Y2Ir3PtSi4 in P-4m2 was studied in DFT (PBEsol), where its DOS near E_F (about ±0.4 eV) equals 0.460 states/eV per atom. A (10-10) film of CoAuSn4 (about 8 Å thick ({211} on the underlying cubic axes), with Sb for the outermost Sn) was studied in HSE12s (remark: doubtful: a label or description may not fit the structure that was computed), where its DOS near E_F (about ±0.2 eV) equals 0.392 states/eV per atom.